Simulation summary

## CH2OH adsorbed on the (211) surface of rhodium precovered with 1.7 hfac per nm², 1.78 nm² cell, hfac: hexafluoroacetylacetonate
RPBE//rev-vdW-DF2 results
remark: the same calculation in rev-vdW-DF2 missed its lab check on clean surfaces; the layer has a lower arrangement that the search missed; the search may have missed a lower arrangement of the layer
formation energy relative to CH4(g), H2O(g) and H2(g): 1.26 eV

## atomic O on CH2CHCH2-precovered Ir(211) (1.8 CH2CHCH2/nm²), surface cell area 1.09 nm²
r2SCAN+rVV10//rev-vdW-DF2 results
remark: the same calculation in rev-vdW-DF2 missed its lab check on clean surfaces
formation energy (reference species: H2O(g), H2(g)): -0.07 eV
adsorption energy penalty vs. the clean surface (positive = weaker binding): 0.16 eV

## CH2OH adsorbed on Ru(0001) precovered with 2.9 CH2CHCH2 per nm², 1.02 nm² cell
r2SCAN+rVV10//rev-vdW-DF2 results
remark: the same calculation in rev-vdW-DF2 missed its lab check on clean surfaces
formation energy relative to CH4(g), H2O(g) and H2(g): 0.88 eV
adsorption energy penalty vs. the clean surface (positive = weaker binding): 0.14 eV

## CH3CH(CH3)N on Al/Cu-terminated θ-CuAl2(101)
r2SCAN+rVV10//rev-vdW-DF2 results
remark: the same calculation in rev-vdW-DF2 missed its lab check
formation energy relative to CH4(g), NH3(g) and H2(g): 1.42 eV